- short-circuited thin-film capacitor of (001)-oriented P4mm KNbO3 contacted by the MoO2 planes of two SrMoO3(001) electrodes, 17 cation planes thick, ending in KO, cubic perovskite SrMoO3 strained to fit the film, abrupt single-domain model, at the interface that the polarization points toward: r²SCAN+rVV10 (remark: not checked against measurements) areal density of contacts from the film's O to the electrode's Mo 6.3 per nm², shortest length of contacts from the film's O to the electrode's Mo 1.99 Å, mean length of contacts from the film's O to the electrode's Mo 1.99 Å, areal density of contacts from the film's K to the electrode's O 25.4 per nm², shortest length of contacts from the film's K to the electrode's O 2.84 Å, mean length of contacts from the film's K to the electrode's O 2.84 Å
- bare monoclinic HfO2(001), ordered monolayer of the phosphonic acid C11H25O4P (R-PO(OH)2 → RPO3H* + H*, R = 11-hydroxyundecyl, H* on a surface anion), 2.53 molecules per nm², 2 per cell: BEEF-vdW on rev-vdW-DF2 geometries (remark: this kind of calculation missed its lab check; such changes were mostly too negative; protons moved, so the layer isn't quite the equation's product; includes a rearrangement of the surface) change in work function on coating (the step in the vacuum level, with no band bending) -1.38 eV
- Be-doped rock-salt MgO (2 Be replacing Mg in 16 formula units), one quasi-random cell, (001) film at +1% biaxial strain, space group P1, pseudocubic axes a ≤ b, single domain at 0 K and fixed strain: LDA (remark: not checked against measurements; r2SCAN+rVV10 missed a lab check of how strain shifts anatase's soft mode; r2SCAN+rVV10 misses the rise in permittivity seen in real (Be,Mg)O films) polarization induced by 1 MV/cm (normal to the film, in the softer sense) 0.71 μC/cm², energy density stored at 1 MV/cm (normal to the film, in the softer sense) 0.35 J/cm³
- bare Ru(0001), reaction MoCl5 → MoCl4* + Cl* at a full inhibitor layer of acetylacetone (enol) (bound by Hacac → C5H7O2* + ½ H2; 2.5 per nm²), less one molecule per cell,, 1.57 nm² cell, gas at 10 Pa: transition-state theory on rev-vdW-DF2//r²SCAN+rVV10 (remark: not checked against measurements; its electronic state is in doubt; with estimated vibrations) log10 of the net rate per site in s⁻¹, ignoring competing reactions (250 °C) 4.1, log10 of the net rate per site in s⁻¹, ignoring competing reactions (400 °C) 4.1, log10 of the net rate per site in s⁻¹, ignoring competing reactions (550 °C) 4.0
- fluorosilicate glass (SiOF) with 7% F (modelled as Si36F8O68), reaction Si-O + HCl → Si-Cl + H-O of one molecule with one Si-O bond, at one 1.62 Å bond picked for a low product, with the attacked Si bonded to 1 F and 3 O, and the leaving O to 2 Si at an angle of 135° to the bond, in the product: r²SCAN+rVV10 (remark: the glass is a bond-switching model) Bader charge of the attacked Si 3.20 e, Bader charge of the leaving O -1.47 e, Bader charge of the molecule's Cl -0.75 e, Bader charge of the transferred H 0.68 e
- F occupying the oxygen site in amorphous 3:1:2 In-Ga-Zn oxide, at an O site originally bonded to Zn at 1.96 Å, Zn at 2.05 Å, In at 2.11 Å, In at 2.31 Å: HSE06 (relaxed in HSE06) (remark: a learned potential made the glass; not checked against measurements; one site in one model) transition level below conduction band (+1/-1) -0.90 eV
- W (110), bare, AlCl3 adsorbed on a full inhibitor layer of (dimethylamino)trimethylsilane (bound by SiMe3(NMe2) → SiC5H14N* + ½ H2; 2.0 per nm²), less one molecule per cell,, 1.48 nm² cell, gas at 10 Pa: transition-state theory on optB88-vdW//r²SCAN+rVV10 (remark: not checked against measurements; with estimated vibrations) log10 of the equilibrium fractional coverage by the intact molecule, ignoring reactions (250 °C) 0.0
- gas-phase EI fragmentation Si(NiPr2) + e⁻ → [NiPr2]⁺ (rearrangement ion) + Si + 2e⁻: B2GP-PLYP-D3(BJ)//ωB97X-D3(BJ) (remark: not checked against measurements) thermochemical threshold energy at 0 K 8.94 eV